{"formula": "Ag₂CdSnTe₃S", "sg": "Cm, no. 8", "xc": "r2SCAN meta-GGA", "shear modulus [GPa]": 14, "Young's modulus [GPa]": 37}